Computed values

Compound, Case, Functional, Greatest force pulling the fragment of 1 Al and 1 Cl back [eV/Å], Rise of the fragment of 1 Al and 1 Cl at the greatest force [Å], Angle of its flight from the normal (as the fragment of 1 Al and 1 Cl comes clear) [degrees], Kinetic energy of its lateral motion (as the fragment of 1 Al and 1 Cl comes clear) [eV], Kinetic energy of its rotation and vibration (as the fragment of 1 Al and 1 Cl comes clear) [eV], Kinetic energy of the slab (as the fragment of 1 Al and 1 Cl comes clear) [eV]
initially clean Al(100) with 12.6 Cl atoms added per nm², "recoil ejection of AlCl from the surface, kick along the outward normal to the group fragment of 1 Al and 1 Cl as a whole with ligands that it shared with its neighbours, which has 4 Al-Al and 1 Cl-Al bonds to the surface and whose Al lies 3.74 Å below the highest atom, 1.27 nm² cell at 0 K, one trajectory after a recoil of 5.922 eV", r2SCAN molecular dynamics, 2.43, 0.65, 27, 0.08, 0.04, 1.00